Simulation summary

- cubic HfZrIr₄ (space group #216): HSE06 theoretical band-gap energy 0.00 eV
- (101̄0)-oriented rhombohedral MgY₃N surface (space group #167), 7.9 Å thick layer: HSE06 theoretical band-gap energy 0.00 eV